DFT results

[r2SCAN meta-GGA] monoclinic Ca7Pd3O12 (110) (space group C2) (remark: may be polar): E_surf = 1.27 J/m²